Calculated properties

## InGaZnO4 with an amorphous structure, O atom (bonded to 2 In and 2 Zn; 3.25 Å from the defect) at interstitial H (charge -1; as H on metal; nearest metals Ga at 1.6 Å, Zn at 1.7 Å, In at 2.9 Å, Zn at 3.0 Å and Zn at 3.5 Å)
LAK on r2SCAN geometries results
remark: such values missed their lab check; a learned potential made the glass; usually not the lowest form at this charge; includes a lasting rearrangement of the glass; the sign means little, as η is near 1
¹⁷O C_Q: 1.53 MHz

## amorphous SiO2 with 4.1 Si-CH3 groups/nm², RuO4 adsorbed, 1.45 nm² supercell
r2SCAN+rVV10 results
remark: a lower, reacted state exists; one patch of a glass that a learned potential made; the slab may have a lower form
minimum interatomic distance between Ru of the adsorbed molecule and O of the substrate surface: 3.34 Å
adsorbate net charge from Bader analysis: -0.04 e